We ran r²SCAN+rVV10 on the reaction O-H* + Ru(cymene)(chd) → O-Ru(chd)(cymene·H)* (Ru(cymene)(chd) = (1,3-cyclohexadiene)(p-cymene)ruthenium) at a full inhibitor layer of acetic acid (bound by AcOH + OH* → C2H3O2* + H2O; 3.4 per nm²) on OH-terminated amorphous SiO2 (4.1 OH nm⁻²) (slab cell with a surface area of 1.45 nm²) (remark: an unconfirmed saddle; one patch of a glass that a learned potential made; the slab has a lower form) and found that its partial charge of the reacting O atom at the transition state from Bader analysis is -1.50 e, its partial charge of the reacting H atom at the transition state from Bader analysis is 0.37 e, its partial charge of the reacting Ru atom at the transition state from Bader analysis is 0.81 e and its partial charge of the reacting C atom at the transition state from Bader analysis is -0.26 e.